With DFT-r2SCAN, we obtain for a MoIr/AlN(0001) Schottky junction an interfacial energy σ of 2.48 J/m2. Calculations on a Ta2Ni/AlGaN2(000-1) Schottky junction with DFT-r2SCAN yield an interfacial energy σ of 1.24 J/m2.